Task: estimate the rev-vdW-DF2//r2SCAN+rVV10 result for the reaction Zr(NMe2)2* + F* + Ga(NMe2)3(g) → Zr(NMe2)3* + GaF(NMe2)2(g) at a top Zr atom (originally bonded to 6 F; already out on the surface, 6.4 Å from its lattice site) on ZrO<sub>2</sub>(-111) (monoclinic, fluorinated surface, 18.0 F/nm²) (for a reconstructed variant of the surface, lateral cell area 1.33 nm²) (remark: not checked against measurements; includes a rearrangement of the surface; the last uptake includes an O atom's return to its site; the surface has many rebuilt forms, and lower ones may exist; the surface is metastable, as it has a lower form).
Answer: reaction energy of the ligand's uptake 0.59 eV

Q: What does ωB97M-V//r2SCAN+rVV10 give for the reaction Sr* + F* + Hdmae(g) → Sr(dmae)* + HF(g) (dmae = 2-dimethylaminoethoxide) at a top Sr atom (originally bonded to 7 F) on SrF<sub>2</sub>(111) slab (1.29 nm² surface cell) (remark: not checked against measurements)?
A: The reaction energy of the ligand's uptake is 0.34 eV.

Task: estimate the r2SCAN+rVV10 result for the reaction Al(tfac)* + F* + Htfac(g) → Al(tfac)2* + HF(g) (tfac = trifluoroacetylacetonate) at the added Al atom (originally bonded to 5 F) on α-AlF3(01-12) with one added AlF3 unit (1.92 nm² cell) (remark: not checked against measurements; a state may be metastable).
Answer: reaction energy of the ligand's uptake -1.08 eV

Q: What does ωB97M-V//r2SCAN+rVV10 give for the reaction Ga* + F* + SiBr4(g) → GaBr* + SiFBr3(g) at a top Ga atom (originally bonded to 6 F) on six-coordinated surface site of GaF<sub>3</sub>(01-12) (2.01 nm² surface cell) (remark: not checked against measurements)?
A: The reaction energy of the ligand's uptake is -0.91 eV.